First-principles data

When ZrSnS (space group No. 129) is calculated with r²SCAN+rVV10, the formation enthalpy is -1.07 eV per atom.